r2SCAN gives an In atom (bonded to 6 O; 2.49 Å from the defect) at interstitial H (charge -1; as a hydroxyl; nearest metals Zn at 2.1 Å, In at 2.5 Å, In at 2.5 Å, In at 2.6 Å and In at 3.2 Å) in amorphous indium-zinc oxide (5:1 In:Zn) (remark: such values missed their lab check, which had only other elements; a learned potential made the glass; it may ionize in a larger cell; metals trap two of the electrons, and in HSE06 such forms are almost never as stable as charge +1) a ¹¹⁵In NQCC (C_Q) of 120 MHz and an EFG tensor asymmetry of 0.21. HSE06 on r²SCAN geometries gives an In atom (bonded to 5 O; to 6 O without the defect; 2.90 Å from the defect) at an O vacancy holding two H (charge +2; as one H on metal and a hydroxyl; the missing O was bonded to 3 In and 1 Zn; nearest metals In at 2.0 Å, Zn at 2.1 Å, In at 2.3 Å, In at 2.7 Å and Ga at 3.1 Å) in amorphous In-Ga-Zn-O (In:Ga:Zn = 4:2:3) (remark: such values missed their lab check, which had only other elements; a learned potential made the glass) a ¹¹⁵In NQCC (C_Q) of 228 MHz.